First-principles data

With r2SCAN molecular dynamics, we obtain for one impact of a neutral 25 eV Ar atom on partially F-exchanged Cl–Si(100)-(2×1), one Cl per dimer atom before 6.8 exchanges of Cl for F per nm² (incident along the normal, aimed at a point 0.1 Å from the highest Si atom, on a line that passes 0.59 Å from F 1.5 Å above the top and 0.10 Å from Si at the top, slab at 0 K, depths below the host's highest atom, negative above it) (remark: one trajectory, not a mean) a distance of the incident particle from the nearest target atom 63.8 fs into the simulation of 2.25 Å, a distance of the incident particle from the nearest target atom 104.9 fs into the simulation of 3.18 Å, a distance of the incident particle from the nearest target atom 146.2 fs into the simulation of 2.76 Å, a distance of the incident particle from the nearest target atom 215.2 fs into the simulation of 3.17 Å and a distance of the incident particle from the nearest target atom 248.2 fs into the simulation of 3.54 Å.
With r2SCAN molecular dynamics, we obtain for one impact of a neutral 5 eV O atom on restructured amorphous Si₃N₄ with fluorine and NH (incident along the normal, on a line that passes 1.77 Å from H 0.7 Å above the top and 1.30 Å from N at the top, slab at 0 K, depths below the host's highest atom, negative above it) (remark: one trajectory, not a mean; a learned potential made the glass) a distance of the incident particle from the nearest target atom 44.6 fs into the simulation of 1.45 Å, a distance of the incident particle from the nearest target atom 60.2 fs into the simulation of 1.55 Å, a distance of the incident particle from the nearest target atom 86.2 fs into the simulation of 1.66 Å, a distance of the incident particle from the nearest target atom 125.1 fs into the simulation of 1.54 Å, a distance of the incident particle from the nearest target atom 190.5 fs into the simulation of 1.44 Å and a distance of the incident particle from the nearest target atom 231.2 fs into the simulation of 1.63 Å.
Calculations on one impact of a neutral 50 eV Ar atom on bare Mo(110) (incident along the normal, aimed at a point 0.1 Å from the highest Mo atom, on a line that passes 0.10 Å from Mo at the top and 1.47 Å from Mo 2.1 Å below the top, slab at 0 K, depths below the host's highest atom, negative above it) with r2SCAN molecular dynamics (remark: one trajectory, not a mean) yield a distance of the incident particle from the nearest target atom 28.3 fs into the simulation of 2.05 Å, a distance of the incident particle from the nearest target atom 38.2 fs into the simulation of 3.30 Å, a distance of the incident particle from the nearest target atom 46.9 fs into the simulation of 3.70 Å, a distance of the incident particle from the nearest target atom 55.6 fs into the simulation of 4.16 Å and a distance of the incident particle from the nearest target atom 64.3 fs into the simulation of 4.67 Å.
With r2SCAN molecular dynamics, we obtain for one impact of a neutral 50 eV Ar atom on bare W(110) (incident at 75° from the normal, on a line that passes 1.79 Å from W at the top and 1.24 Å from W at the top, slab at 0 K, depths below the host's highest atom, negative above it) (remark: one trajectory, not a mean) a distance of the incident particle from the nearest target atom 0.8 fs into the simulation of 4.35 Å, a distance of the incident particle from the nearest target atom 5 fs into the simulation of 4.25 Å, a distance of the incident particle from the nearest target atom 9.2 fs into the simulation of 4.25 Å, a distance of the incident particle from the nearest target atom 13.4 fs into the simulation of 3.96 Å, a distance of the incident particle from the nearest target atom 17.6 fs into the simulation of 3.66 Å and a distance of the incident particle from the nearest target atom 21.8 fs into the simulation of 3.46 Å.